Compound	Space group	Case	Theory	Specific surface energy [J/m²]	measured
wurtzite GaP	P63mc	(11-20) surface, 3.8 Å film	PBEsol	0.66	GaP (F-43m): surface energy 2.6 J/m² (single crystal, (100) face, indentation bend fracture)
periclase (MgO)	-	(001)-oriented surface, film 6.3 angstroms in thickness	PBEsol	1.02	surface energy 1.2 J/m² (rock-salt, (001) face)